DFT results

| Crystal | Case | Theory | Remark | Quadrupole coupling C_Q of ¹⁷O [MHz] |
|---|---|---|---|---|
| amorphous InGaZnO4 quenched at 270 K/ps | O atom (bonded to 1 In and 2 Ga; 3.18 Å from the defect) at an O vacancy holding one H (charge +1; as H on metal; the missing O was bonded to 1 In, 1 Ga and 1 Zn; nearest metals Ga at 2.0 Å, In at 2.1 Å, Zn at 2.7 Å, In at 3.1 Å and Ga at 3.4 Å) | HSE06 on r2SCAN geometries | such values missed their lab check; a learned potential made the glass | 5.87 |